Relaxed structures from a DFT study of the reaction Si-O + NH3 → Si-NH2 + H-O of one molecule with one Si-O bond in amorphous Hf2Si2O5N2

They can include metastable forms, forms that only their symmetry keeps from distorting, and reference structures, such as a clean host or a free molecule. Many lattices were held, and may come from another functional. Learned potentials proposed many of the starting structures, and made any amorphous part.

A cell of the film with the gas or its products, at a minimum along the reaction's path (3 H, 20 Hf, 21 N, 50 O and 20 Si atoms), relaxed in r2SCAN+rVV10:
114
Lattice="11.173 -0.1768 -0.0694 -0.1798 10.9036 -0.0753 -0.0705 -0.0753 11.4822" pbc="T T T"
N 2.079 6.523 -0.052
Si 7.176 10.176 -0.039
O 7.723 0.849 0.144
O 3.343 8.658 0.35
O 9.636 6.142 0.464
O 4.9 4.957 0.595
Hf 9.811 8.274 0.721
N 5.753 7.567 0.821
O 0.659 4.519 0.938
O 4.189 0.241 0.992
N 6.645 3.266 1.061
O 10.352 10.166 1.072
Hf 3.808 6.669 1.195
Si 7.507 1.89 1.416
O 1.386 1.409 1.649
O 6.984 9.863 1.615
Si 6.772 8.248 1.942
O 9.01 2.111 2.029
O 0.063 7.591 2.062
O 8.317 7.701 2.113
Si 0.41 0.195 2.155
O 3.171 4.901 2.216
Hf 1.871 3.419 2.295
Hf 10.544 5.431 2.3
O 3.648 2.368 2.511
Hf 5.066 3.89 2.484
Hf 3.237 0.404 2.734
O 6.618 1.307 2.665
N 1.297 10.073 2.892
O 8.788 5.108 3.002
O 5.818 5.686 2.978
N 3.264 7.544 2.984
N 11.067 3.545 3.185
Si 10 2.253 3.274
O 10.807 0.763 3.387
Hf 1.368 8.033 3.608
N 6.286 8.269 3.583
N 4.368 9.999 3.671
Hf 7.47 6.323 3.811
Si 4.556 8.243 3.798
Hf 6.413 10.67 3.762
O 2.19 3.62 4.329
O 5.453 3.546 4.419
N 0.189 6.36 4.54
O 8.36 -0.12 4.654
O 10.761 8.727 4.654
O 9.398 2.324 4.794
N 2.67 0.828 4.861
Hf 0.606 10.688 4.983
Hf 0.175 4.277 5.341
O 8.85 6.938 5.273
Si 2.331 2.372 5.379
Si 10.408 7.339 5.44
O 4.351 7.925 5.408
O 1.989 9.2 5.392
O 5.76 0.799 5.539
Si 9.08 0.912 5.67
Si 5.711 4.384 5.743
N 6.84 5.668 5.736
Hf 3.792 10.146 5.663
O 0.831 2.453 6.003
N 10.45 0.201 6.336
O 4.384 5.313 6.285
O 3.336 2.899 6.524
O 1.766 5.124 6.571
O 5.55 9.483 6.741
O 8.041 1.474 6.763
Si 6.414 1.582 6.846
Si 3.19 4.44 6.949
Hf 5.759 7.396 6.873
N 5.945 3.237 7.004
N 10.222 4.628 6.981
Hf 8.466 5.86 7.161
N 10.417 7.38 7.215
O 3.591 0.015 7.593
O 7.692 7.795 7.671
Si 10.754 0.325 7.991
Hf 0.652 6.123 7.961
O 6.108 0.908 8.295
O 6.248 5.698 8.278
O 1.146 0.087 8.374
Si 6.367 4.047 8.444
O 8.002 3.982 8.37
O 3.254 4.421 8.546
Hf 5.034 10.117 8.592
O 10.599 1.759 8.682
O 1.961 7.452 8.682
O 5.203 8.057 8.692
O 9.607 10.195 8.685
Hf 9.992 3.549 8.844
Hf 9.345 8.305 8.846
Si 2.636 0.376 8.884
O 3.088 1.862 9.335
H 4.854 5.853 9.311
O 8.982 6.216 9.377
H 3.61 6.833 9.44
N 0.422 4.92 9.592
Si 3.623 3.336 9.713
N 5.398 3.563 9.836
N 3.043 10.108 9.877
N 4.297 6.348 10.021
Hf 6.258 7.516 10.398
O 10.855 8.165 10.419
H 3.783 5.621 10.499
Hf 1.722 8.194 10.451
N 5.618 9.775 10.647
O 9.171 3.788 10.683
Si 8.775 5.326 10.755
N 8.055 8.745 10.82
O 2.628 3.807 10.932
O 7.113 5.443 10.921
Si 1.35 4.945 11.022
Si 6.055 4.174 11.326
Si 4.006 9.943 11.292

A cell of the film with the gas or its products, at a minimum along the reaction's path (3 H, 20 Hf, 21 N, 50 O and 20 Si atoms), relaxed in r2SCAN+rVV10:
114
Lattice="11.173 -0.1768 -0.0694 -0.1798 10.9036 -0.0753 -0.0705 -0.0753 11.4822" pbc="T T T"
Si 7.114 10.209 -0.05
O 7.588 0.906 0.082
O 9.697 6.211 0.319
O 3.283 8.739 0.328
O 0.845 4.444 0.646
H 3.54 4.334 0.677
Hf 9.838 8.329 0.728
N 5.767 7.622 0.843
N 6.537 3.424 0.891
O 10.385 10.235 0.943
O 4.202 0.307 0.983
Hf 3.835 6.913 1.16
Si 7.422 2.016 1.278
O 3.68 4.757 1.589
O 6.937 9.95 1.631
O 1.395 1.491 1.667
O 8.911 2.228 1.904
Hf 10.692 5.331 1.942
Si 6.783 8.309 1.964
Si 0.429 0.213 2.08
O -0.05 7.603 2.092
O 8.309 7.74 2.071
Hf 1.861 3.483 2.262
O 3.643 2.408 2.494
O 6.494 1.546 2.589
Hf 5.301 3.634 2.601
Hf 3.203 0.415 2.734
N 1.32 10.075 2.799
O 6.064 5.46 2.88
N 11.071 3.417 3.026
N 3.316 7.501 2.981
O 1.209 5.673 3.13
Si 9.929 2.212 3.179
O 9.162 5.313 3.173
O 10.71 0.712 3.264
N 6.291 8.233 3.583
Hf 1.305 7.799 3.658
N 4.373 9.993 3.651
Hf 6.533 -0.128 3.76
Hf 7.6 6.345 3.805
Si 4.579 8.23 3.817
O 2.362 3.708 4.241
O 5.638 3.396 4.491
O 10.673 8.831 4.47
O 9.166 2.199 4.607
O 8.083 10.656 4.553
N 2.637 0.885 4.818
Hf 0.611 10.687 4.849
Hf 0.435 4.639 5.004
Si 2.287 2.446 5.326
N 0.449 6.785 5.317
O 8.833 7.145 5.296
O 1.966 9.236 5.341
O 4.327 7.884 5.406
O 5.744 0.728 5.53
Si 9.036 0.846 5.563
Si 10.345 7.68 5.577
Hf 3.755 10.108 5.649
N 6.925 5.664 5.735
O 0.764 2.723 5.798
Si 5.854 4.339 5.753
N 10.477 0.239 6.209
O 4.493 5.251 6.187
O 3.318 2.873 6.504
O 1.932 5.149 6.511
O 8.044 1.345 6.738
Si 6.429 1.488 6.845
N 10.259 4.787 6.797
O 5.459 9.341 6.825
Si 3.291 4.426 6.918
N 6.021 3.159 6.986
Hf 5.648 7.262 6.987
Hf 8.578 5.972 7.116
N 10.265 7.664 7.298
O 3.556 -0.035 7.561
Hf 0.671 6.369 7.596
Si 10.735 0.376 7.876
O 7.496 7.79 7.929
O 1.109 0.097 8.321
O 6.066 0.787 8.263
O 8.097 4.08 8.292
O 6.106 5.605 8.312
Si 6.473 3.995 8.378
O 10.66 1.844 8.496
O 3.513 4.46 8.503
O 1.921 7.654 8.474
Hf 10.18 3.675 8.613
Hf 4.951 10.023 8.6
O 9.54 10.317 8.606
Si 2.596 0.387 8.818
O 4.93 7.872 8.853
Hf 9.264 8.444 8.935
O 3.101 1.874 9.204
N 0.648 4.986 9.292
O 9.143 6.253 9.254
Si 3.808 3.268 9.568
N 5.578 3.34 9.743
H 4.952 5.608 9.69
N 2.985 10.162 9.87
Hf 1.742 8.213 10.286
Hf 6.251 7.501 10.37
O 10.879 8.235 10.411
O 9.398 3.842 10.528
Si 8.924 5.35 10.586
N 5.568 9.759 10.643
Si 1.513 4.946 10.736
N 4.896 5.654 10.734
O 2.863 3.793 10.825
O 7.282 5.466 10.818
H 3.859 5.623 10.774
N 8.021 8.798 10.855
Si 6.088 4.315 11.071
N 2.221 6.426 11.191
Si 3.961 10.02 11.276

A cell of the film after the reaction (3 H, 20 Hf, 21 N, 50 O and 20 Si atoms), relaxed in r2SCAN+rVV10:
114
Lattice="11.173 -0.1768 -0.0694 -0.1798 10.9036 -0.0753 -0.0705 -0.0753 11.4822" pbc="T T T"
H 3.97 4.571 0.033
N 4.79 5.196 -0.024
O 7.715 0.86 0.082
O 9.658 6.189 0.318
O 3.334 8.784 0.279
N 5.847 7.559 0.488
O 0.843 4.534 0.638
Hf 9.836 8.332 0.68
O 4.183 0.348 0.932
O 10.386 10.227 0.939
N 6.58 3.256 0.966
Hf 3.89 6.934 0.993
Si 7.494 1.892 1.33
O 6.916 9.859 1.52
O 1.406 1.489 1.624
Si 6.74 8.202 1.748
O 8.985 2.196 1.891
Hf 10.688 5.356 1.943
O -0.051 7.632 2.043
O 8.289 7.699 1.982
Si 0.451 0.209 2.054
Hf 1.869 3.499 2.202
O 3.524 4.969 2.164
O 3.666 2.454 2.399
O 6.601 1.374 2.621
Hf 5.285 3.729 2.583
Hf 3.223 0.453 2.685
O 6.183 5.486 2.807
N 1.348 10.08 2.771
H 3.302 5.616 2.894
N 3.295 7.471 2.898
N 11.089 3.435 2.999
Si 9.976 2.209 3.171
O 1.159 5.73 3.167
O 10.759 0.714 3.259
O 9.233 5.368 3.269
N 6.231 8.198 3.387
Hf 1.301 7.845 3.626
N 4.354 9.992 3.591
Hf 6.397 10.628 3.638
Si 4.538 8.232 3.721
Hf 7.638 6.416 3.778
O 2.331 3.72 4.206
O 5.636 3.468 4.46
O 10.671 8.867 4.452
O 9.186 2.195 4.58
O 8.103 10.618 4.571
N 2.64 0.926 4.782
Hf 0.629 10.715 4.826
Hf 0.408 4.677 4.978
Si 2.272 2.482 5.3
N 0.437 6.833 5.316
O 8.798 7.248 5.31
O 4.34 7.886 5.319
O 1.982 9.255 5.297
O 5.752 0.737 5.473
Si 9.035 0.851 5.542
Si 10.335 7.724 5.569
Hf 3.774 10.139 5.589
Si 5.864 4.391 5.741
N 6.912 5.739 5.734
O 0.756 2.768 5.797
N 10.487 0.268 6.185
O 4.499 5.304 6.195
O 3.326 2.92 6.461
O 1.925 5.181 6.48
O 8.04 1.393 6.698
Si 6.418 1.526 6.784
N 10.219 4.854 6.789
O 5.452 9.347 6.756
Si 3.284 4.464 6.899
Hf 5.603 7.296 6.919
N 6.031 3.222 6.974
Hf 8.551 6.047 7.129
N 10.249 7.685 7.303
O 3.549 -0.044 7.503
Hf 0.679 6.422 7.564
Si 10.765 0.438 7.838
O 7.473 7.9 7.923
O 6.043 0.817 8.189
O 1.109 0.076 8.273
O 8.085 4.141 8.292
Si 6.454 4.049 8.4
O 6.135 5.694 8.406
O 1.943 7.704 8.418
O 10.769 1.91 8.452
O 3.508 4.503 8.484
Hf 10.177 3.709 8.567
Hf 4.959 10.042 8.556
O 9.538 10.438 8.598
Si 2.598 0.383 8.757
O 4.976 7.877 8.819
Hf 9.322 8.565 8.92
O 3.099 1.875 9.101
N 0.581 5.092 9.279
O 8.832 6.41 9.365
Si 3.749 3.275 9.521
N 5.534 3.357 9.727
N 2.987 10.178 9.821
Hf 6.547 7.365 10.022
Hf 1.78 8.246 10.241
O 10.897 8.257 10.366
O 9.404 3.859 10.476
H 4.543 5.52 10.518
N 5.576 9.922 10.549
Si 8.853 5.332 10.604
O 2.7 3.725 10.729
Si 1.508 4.985 10.698
N 8.057 8.828 10.743
O 7.201 5.325 10.849
N 2.268 6.453 11.119
Si 6.109 4.109 11.161
Si 3.996 10.075 11.212
Si 7.049 10.124 11.348

A cell of the film with the gas or its products, at a minimum along the reaction's path (3 H, 20 Hf, 21 N, 50 O and 20 Si atoms), relaxed in r2SCAN+rVV10:
114
Lattice="10.8604 -0.0117 -0.0561 -0.0153 11.3344 -0.1012 -0.0542 -0.1021 10.9051" pbc="T T T"
N 9.379 4.685 0.032
Hf 2.662 6.586 -0.04
O 10.668 1.049 0.223
O 3.415 3.513 0.174
Si 5.902 10.478 0.18
O 7.33 9.619 0.258
O 7.545 6.772 0.385
N 9.873 9.896 0.521
O 1.002 5.575 0.738
H 0.016 9.946 0.746
Hf 10.553 3.23 0.931
Si 0.068 6.94 0.904
Hf 8.778 0.461 1.073
Si 8.62 5.686 1.114
Hf 5.665 5.856 1.066
H 9.51 9.121 1.069
O 1.295 8.007 1.312
O 7.218 2.257 1.373
O 4.12 1.233 1.639
O 1.403 2.605 1.832
N 5.227 3.894 1.876
O 3.74 6.36 1.93
N 5.841 10.696 1.86
N 9.657 6.843 1.986
O 7.54 4.894 2.079
Hf 3.306 3.011 2.224
O 9.724 1.728 2.251
Si 6.745 3.445 2.422
Hf 7.053 9.224 2.468
Si 4.437 11.296 2.529
O 10.262 4.231 2.635
O 3.312 10.128 2.643
O 8.646 10.488 2.642
O 6.296 7.285 2.874
O 0.651 10.636 2.857
Hf 1.794 8.932 3.02
Hf 0.746 1.257 3.286
O 2.899 4.462 3.524
Si 3.301 5.996 3.491
Si 9.844 7.172 3.68
O 2.691 1.555 3.827
O 2.145 7.069 3.898
O 6.633 3.293 4.028
O 8.381 7.909 4.1
O 4.814 0.464 4.184
Si 10.352 4.296 4.225
N 0.04 8.454 4.177
O 6.498 9.697 4.261
Hf 9.799 10.204 4.255
Si 6.932 7.109 4.407
O 4.439 6.293 4.617
O 0.811 3.372 4.72
O 7.454 5.634 4.714
N 10.336 5.916 4.687
N 10.402 0.796 4.761
O 7.681 1.092 4.88
N 9.081 3.435 4.987
Si 3.592 1.106 5.218
Si 9.116 1.744 5.248
Si 7.505 4.095 5.168
O 3.704 8.797 5.41
Hf 6.478 11.143 5.591
O 6.149 7.641 5.733
O 2.638 11.191 5.68
Hf 0.917 6.976 5.844
Si 4.524 7.412 5.827
O 3.272 2.682 5.895
O 8.71 10.187 5.931
Si 1.832 3.591 6.012
N 2.092 5.258 6.241
O 4.941 1.099 6.368
Si 2.803 9.741 6.501
N 6.929 3.867 6.737
N 1.336 8.887 6.796
O 9.267 1.585 6.894
Hf 5.198 2.833 7.355
N 1.122 2.922 7.417
N 3.95 6.957 7.352
N 7.058 0.018 7.737
Si 2.998 5.596 7.66
O 0.03 6.623 7.682
Si 10.471 2.351 7.756
Hf 8.983 10.835 7.765
O 3.92 4.243 7.939
N 3.785 9.998 7.859
O 9.474 3.606 8.248
Si 7.794 3.979 8.231
O 10.664 0.899 8.548
O 8.117 5.575 8.62
O 9.268 8.991 8.562
Hf 0.559 8.402 8.696
O 6.431 8.14 8.756
O 4.245 2.039 8.998
N 6.854 2.675 8.974
Hf 4.471 8.279 9.016
N 2.078 5.357 9.147
Si 7.032 0.959 9.151
Hf 2.451 3.215 9.287
Hf 10.653 5.192 9.311
Hf 8.075 7.436 9.42
Hf 3.857 -0.025 9.462
O 2.335 7.978 9.617
O 0.756 10.207 9.623
Si 0.639 0.442 9.94
O 8.445 0.505 9.877
O 2.122 1.072 9.886
O 0.556 3.311 10.025
N 10.31 7.13 10.179
N 5.851 0.538 10.299
O 5.94 4.574 10.432
H 9.695 9.54 10.446
O 4.553 6.763 10.509
N 4.417 9.733 10.495
Hf 5.433 2.734 10.847

A cell of the film with the gas or its products, at a minimum along the reaction's path (3 H, 20 Hf, 21 N, 50 O and 20 Si atoms), relaxed in r2SCAN+rVV10:
114
Lattice="10.8604 -0.0117 -0.0561 -0.0153 11.3344 -0.1012 -0.0542 -0.1021 10.9051" pbc="T T T"
Hf 2.54 6.965 -0.032
Hf 5.439 2.787 0.115
N 9.299 4.69 0.09
Si 5.92 10.54 0.135
O 3.319 3.357 0.225
O 7.427 9.692 0.209
O 7.365 6.742 0.316
Hf 9.348 10.855 0.573
H 0.626 9.38 0.739
Hf 10.356 3.078 0.804
Si 10.506 7.29 0.778
Hf 5.486 5.881 1.022
H 2.982 9.381 1.015
Si 8.423 5.67 1.101
O 0.968 6.398 1.06
N 10.614 8.999 1.065
O 2.438 8.653 1.373
O 7.037 2.487 1.484
O 9.859 1.199 1.553
O 1.269 2.459 1.68
O 4.315 1.407 1.763
O 3.607 6.326 1.825
N 5.676 10.543 1.804
N 5.003 4.043 2.01
N 9.358 6.827 1.962
O 7.351 5 2.139
H 10.665 9.141 2.074
Hf 3.137 3.007 2.239
Si 6.526 3.586 2.537
Hf 7.006 9.217 2.467
O 8.762 10.22 2.479
Si 4.531 0.101 2.708
O 10.09 3.634 2.726
O 3.254 10.493 2.849
O 6.199 7.341 2.88
O 0.652 10.671 3.171
Hf 0.554 1.322 3.266
O 2.555 4.49 3.426
Si 3.134 5.964 3.357
Hf 1.992 9.097 3.361
Si 9.714 7.127 3.612
O 2.547 1.592 3.835
O 2.034 7.066 3.812
N 10.795 8.382 4.031
O 6.515 3.375 4.138
O 8.297 7.907 4.165
O 6.581 9.915 4.209
Hf 9.668 10.154 4.25
O 4.83 0.623 4.296
Si 10.218 4.142 4.258
Si 6.846 7.117 4.389
N 9.97 0.863 4.543
N 10.254 5.799 4.494
O 4.3 6.221 4.49
O 0.686 3.258 4.836
O 7.362 5.675 4.805
O 3.522 8.777 5.076
Si 3.47 1.14 5.224
N 8.968 3.455 5.214
Si 7.396 4.141 5.282
O 7.402 1.313 5.458
Si 8.95 1.761 5.472
Si 4.361 7.394 5.637
O 5.956 7.747 5.592
O 2.522 11.175 5.608
Hf 0.801 6.906 5.694
Hf 6.299 11.118 5.774
O 3.215 2.72 5.879
O 8.533 10.213 5.92
Si 1.758 3.577 6.061
N 1.97 5.246 6.219
Si 2.761 9.694 6.352
O 4.704 1.051 6.59
N 1.347 8.77 6.595
N 6.815 3.978 6.848
O 9.505 1.417 7.067
N 3.834 6.994 7.184
Hf 5.129 2.892 7.41
N 1.148 2.94 7.535
O 10.761 6.658 7.501
N 3.975 9.863 7.493
Si 2.886 5.672 7.61
Hf 8.852 10.702 7.77
N 6.869 -0.005 7.921
Si 10.503 2.412 7.94
O 3.826 4.328 7.921
O 9.465 3.675 8.211
O 0.135 10.619 8.205
Si 7.764 3.993 8.278
Hf 0.37 8.455 8.445
O 6.407 8.09 8.507
O 9.101 8.882 8.476
O 8.107 5.567 8.667
Hf 4.511 8.261 8.821
Hf 4.243 0.028 8.959
O 4.281 2.183 9.076
N 6.959 2.689 9.056
N 2.022 5.555 9.14
Si 7.133 1.005 9.283
O 10.732 1.606 9.347
Hf 2.444 3.423 9.349
Hf 10.531 5.279 9.285
O 2.318 0.585 9.355
Hf 7.954 7.409 9.416
Si 0.767 0.231 9.489
O 2.044 8.314 9.55
O 8.579 0.354 9.844
N 10.086 7.145 10.038
N 4.567 9.822 10.166
O 0.68 3.758 10.312
N 5.947 0.647 10.421
O 5.692 4.56 10.437
O 4.449 6.933 10.45
O 0.3 10.875 10.743

A cell of the film after the reaction (3 H, 20 Hf, 21 N, 50 O and 20 Si atoms), relaxed in r2SCAN+rVV10:
114
Lattice="10.8604 -0.0117 -0.0561 -0.0153 11.3344 -0.1012 -0.0542 -0.1021 10.9051" pbc="T T T"
N 9.245 4.683 0.013
Hf 2.454 6.955 -0.012
Hf 5.419 2.837 0.063
Si 5.863 10.583 0.231
O 0.3 0.039 0.26
O 3.306 3.353 0.253
O 7.357 6.766 0.304
H 0.353 9.5 0.334
O 7.375 9.787 0.307
H 3.249 9.454 0.529
Hf 9.173 11.047 0.678
Hf 10.302 3.138 0.864
Si 10.47 7.447 0.854
O 2.54 8.877 0.945
N 10.421 9.184 0.855
Si 8.415 5.668 1.056
Hf 5.469 5.905 1.052
O 7 2.466 1.413
O 1.07 7.06 1.522
O 9.685 1.358 1.737
O 4.117 1.278 1.801
O 1.227 2.532 1.754
H 10.69 9.594 1.765
O 3.628 6.418 1.944
N 5.652 10.573 1.906
N 4.995 4.027 1.991
N 9.343 6.809 1.95
O 7.332 4.983 2.08
Hf 3.129 2.995 2.27
Si 6.527 3.561 2.489
Hf 6.98 9.233 2.56
O 8.729 10.251 2.582
O 10.052 3.882 2.683
Si 4.399 -0.002 2.782
O 6.227 7.322 2.933
Hf 1.876 8.849 2.868
O 3.246 10.241 3.014
O 0.658 10.559 2.968
Hf 0.609 1.187 3.19
O 2.646 4.511 3.485
Si 3.252 5.977 3.493
Si 9.724 7.087 3.604
O 2.523 1.546 3.867
O 2.213 7.132 3.993
N -0.012 8.329 3.975
O 6.545 3.292 4.078
O 8.336 7.876 4.187
O 4.773 0.588 4.324
Si 10.237 4.167 4.26
O 6.538 9.829 4.331
Hf 9.79 10.078 4.269
Si 6.904 7.053 4.429
N 10.161 0.79 4.585
N 10.271 5.813 4.552
O 4.424 6.187 4.621
O 7.437 5.582 4.722
O 0.709 3.318 4.822
N 9.002 3.377 5.164
Si 7.423 4.054 5.225
Si 3.438 1.127 5.27
O 7.523 1.179 5.313
O 3.767 8.79 5.328
Si 9.05 1.682 5.421
Hf 0.857 6.937 5.667
O 6.119 7.608 5.732
O 2.522 11.185 5.695
Si 4.496 7.376 5.783
Hf 6.277 11.154 5.766
O 3.185 2.712 5.911
O 8.743 10.11 5.962
Si 1.748 3.614 6.07
N 2.011 5.274 6.249
Si 2.785 9.682 6.372
O 4.724 1.071 6.591
N 1.324 8.8 6.592
N 6.804 3.905 6.78
O 9.529 1.366 7.048
N 3.916 6.959 7.311
Hf 5.095 2.892 7.411
N 1.098 2.995 7.547
O 10.775 6.634 7.5
Si 2.9 5.671 7.665
N 3.807 9.928 7.698
Hf 8.89 10.659 7.799
N 6.946 -0.012 7.868
Si 10.458 2.422 7.909
O 3.796 4.301 7.972
O 9.404 3.674 8.153
Si 7.721 3.978 8.231
Hf 0.405 8.417 8.423
O 9.111 8.809 8.51
O 0.122 10.577 8.531
O 8.018 5.567 8.595
O 6.341 8.149 8.699
Hf 4.398 8.306 8.926
N 6.887 2.689 9.029
Hf 4.067 0.056 9.145
O 4.241 2.18 9.089
Si 7.084 0.991 9.248
Hf 10.558 5.241 9.228
N 2.004 5.523 9.176
O 10.629 1.694 9.356
Hf 2.411 3.38 9.377
Hf 7.929 7.379 9.379
O 2.124 8.213 9.419
O 2.204 0.781 9.542
Si 0.667 0.357 9.701
O 8.525 0.395 9.872
N 10.29 7.056 10.111
N 4.448 9.855 10.348
N 5.891 0.638 10.395
O 0.687 3.815 10.403
O 5.659 4.611 10.429
O 4.347 6.945 10.539

A cell of the film after the gas was taken out (20 Hf, 20 N, 50 O and 20 Si atoms), relaxed in r2SCAN+rVV10:
110
Lattice="10.8604 -0.0117 -0.0561 -0.0153 11.3344 -0.1012 -0.0542 -0.1021 10.9051" pbc="T T T"
Hf 5.505 2.812 -0.054
Hf 2.62 6.668 -0.039
O 7.278 9.369 -0.028
N 9.347 4.637 0.116
Si 5.919 10.376 0.068
O 3.448 3.304 0.201
O 10.672 1.111 0.32
O 7.511 6.77 0.465
O 0.932 5.632 0.68
Si 0.018 7.029 0.937
Hf 10.704 3.358 1.018
Hf 5.618 5.863 1.034
Hf 8.758 0.766 1.105
Si 8.604 5.686 1.163
O 1.27 8.037 1.34
O 7.227 2.269 1.474
O 4.353 1.153 1.795
N 5.947 10.453 1.77
O 1.499 2.512 1.89
N 5.236 3.904 1.861
O 3.675 6.308 1.89
N 9.63 6.855 2.034
O 9.011 10.382 2
Hf 7.37 9.087 2.125
O 7.558 4.913 2.182
O 9.759 1.95 2.298
Hf 3.397 2.888 2.287
Si 6.726 3.493 2.485
O 3.375 9.996 2.546
Si 4.572 11.095 2.532
O 10.501 4.364 2.716
O 6.273 7.389 2.798
O 0.726 10.665 2.948
Hf 1.782 8.94 3.078
Hf 0.773 1.263 3.373
O 2.941 4.388 3.537
Si 3.225 5.947 3.451
Si 9.839 7.163 3.74
O 2.019 6.964 3.844
O 2.796 1.49 3.87
O 7.39 10.083 3.907
O 6.557 3.373 4.089
O 8.342 7.841 4.084
Hf 9.584 10.199 4.105
N -0.025 8.495 4.218
O 4.862 0.105 4.256
Si 10.387 4.32 4.302
Si 6.831 7.19 4.339
O 4.396 6.37 4.525
N 10.173 0.782 4.611
O 0.794 3.294 4.814
N 10.297 5.933 4.8
O 7.217 5.736 4.865
N 9.031 3.504 4.959
O 7.535 1.27 5.112
Si 3.661 1.005 5.249
Si 7.457 4.176 5.221
Si 9.047 1.81 5.277
O 3.366 8.782 5.285
O 5.953 8.048 5.457
Hf 6.631 11.018 5.593
Si 4.377 7.516 5.7
O 2.556 11.228 5.725
O 3.327 2.637 5.931
Hf 0.9 6.997 5.907
O 8.75 10.24 5.971
Si 1.881 3.545 6.059
N 2.076 5.228 6.247
O 5.008 1.04 6.341
Si 2.647 9.762 6.511
N 6.953 3.895 6.804
O 9.387 1.61 6.882
N 1.198 8.944 6.889
N 3.885 6.992 7.234
Hf 5.222 2.809 7.328
N 1.195 2.882 7.479
Si 3.012 5.587 7.637
O 0.048 6.595 7.748
N 7.131 0.001 7.762
Si 10.522 2.365 7.814
N 3.768 9.963 7.765
Hf 9.068 10.818 7.821
O 3.965 4.254 7.919
O 9.509 3.618 8.289
Si 7.815 4.009 8.297
O 9.155 8.91 8.453
O 10.668 0.936 8.637
O 6.348 8.005 8.572
O 8.16 5.586 8.732
Hf 0.427 8.411 8.77
Hf 4.426 8.251 8.929
O 4.258 2.024 8.964
N 6.886 2.666 9.015
Si 7.075 0.951 9.163
N 2.139 5.365 9.169
Hf 2.475 3.233 9.302
Hf 3.884 -0.034 9.364
Hf 10.6 5.226 9.384
Hf 7.981 7.559 9.474
O 2.27 8.035 9.603
O 0.35 10.166 9.773
O 8.473 0.506 9.934
O 2.115 0.884 9.91
Si 0.578 0.395 10.044
O 0.607 3.349 10.065
N 10.203 7.169 10.232
N 5.885 0.507 10.305
O 5.892 4.575 10.416
N 4.409 9.717 10.387
O 4.52 6.797 10.496

A cell of the film with the gas or its products, at a minimum along the reaction's path (3 H, 20 Hf, 21 N, 50 O and 20 Si atoms), relaxed in r2SCAN+rVV10:
114
Lattice="10.8604 -0.0117 -0.0561 -0.0153 11.3344 -0.1012 -0.0542 -0.1021 10.9051" pbc="T T T"
Hf 2.675 7.061 -0.072
Hf 5.632 2.941 0.03
O 7.486 9.775 0.104
Si 5.952 10.59 0.111
O 3.466 3.34 0.241
N 9.4 4.766 0.176
O 0.933 6.11 0.411
Hf 9.39 10.959 0.444
O 7.534 6.94 0.476
Hf 10.456 3.128 0.842
Si -0.01 7.387 0.915
Hf 5.574 5.985 1.053
Si 8.606 5.819 1.179
O 7.266 2.611 1.421
O 10.03 1.207 1.487
O 1.236 8.286 1.505
H 1.558 4.913 1.684
O 1.387 2.594 1.828
N 5.72 10.395 1.774
O 4.398 1.289 1.91
N 5.207 4.07 1.887
O 3.616 6.418 1.854
N 9.724 6.859 2.032
O 9.177 9.818 2.078
O 7.527 5.144 2.225
Hf 7.229 9.159 2.223
Hf 3.382 2.95 2.294
Si 6.724 3.678 2.499
O 3.183 10.204 2.554
Si 4.465 11.182 2.571
N 1.469 5.218 2.651
H 0.63 5.792 2.671
O 10.083 3.611 2.815
O 6.188 7.437 2.755
H 1.298 4.409 3.235
O 0.621 10.723 3.191
Hf 0.623 1.364 3.341
Hf 1.775 9.044 3.317
Si 3.13 5.917 3.415
Si 9.751 7.198 3.726
O 3.356 4.323 3.757
O 7.348 10.321 3.846
O 2.641 1.525 3.877
O 8.235 7.878 4.004
O 6.642 3.458 4.106
O 2.097 7.08 4.081
Hf 9.521 10.233 4.112
O 4.77 0.196 4.308
Si 10.209 4.174 4.346
Si 6.731 7.186 4.3
N 10.735 8.464 4.277
O 4.442 6.483 4.386
N 9.922 0.93 4.524
N 10.246 5.838 4.596
O 0.76 3.331 4.859
O 7.206 5.802 4.923
O 3.464 8.949 5.072
Si 3.521 1.067 5.273
N 8.988 3.533 5.315
Si 7.414 4.248 5.326
O 5.954 8.168 5.38
O 7.412 1.387 5.526
Si 8.965 1.831 5.53
Si 4.371 7.616 5.553
Hf 6.455 11.053 5.657
O 2.451 11.253 5.745
Hf 0.819 6.957 5.863
O 8.541 10.221 5.924
O 3.237 2.656 5.966
Si 1.829 3.579 6.145
N 2.015 5.26 6.288
O 4.842 1.053 6.449
Si 2.743 9.753 6.399
N 1.416 8.754 6.751
N 6.888 4.052 6.906
O 9.564 1.501 7.116
N 3.974 7.059 7.098
Hf 5.214 2.882 7.34
N 4.005 9.914 7.497
N 1.213 2.946 7.618
Si 3.064 5.719 7.569
Hf 8.906 10.766 7.735
O -0.024 6.731 7.791
N 6.898 0.038 7.863
O 3.98 4.362 7.852
Si 10.564 2.458 8.066
O 0.2 10.718 8.111
Si 7.844 4.083 8.344
O 9.55 3.734 8.36
O 9.147 8.947 8.417
O 6.504 8.146 8.493
Hf 0.418 8.591 8.588
O 8.214 5.656 8.775
Hf 4.605 8.314 8.768
Hf 4.258 0.055 8.976
O 4.322 2.21 9.005
N 7.011 2.744 9.073
Si 7.138 1.043 9.228
N 2.284 5.626 9.156
Hf 2.573 3.509 9.362
Si 0.801 0.18 9.509
O 2.352 0.51 9.524
O 10.786 1.57 9.46
Hf 10.658 5.436 9.495
Hf 8.043 7.53 9.469
O 2.179 8.402 9.594
O 8.596 0.436 9.778
N 4.657 9.856 10.109
O 0.776 3.729 10.305
N 10.102 7.514 10.251
N 5.994 0.717 10.432
O 5.889 4.731 10.402
O 4.58 7.032 10.477
O 0.229 10.507 10.58
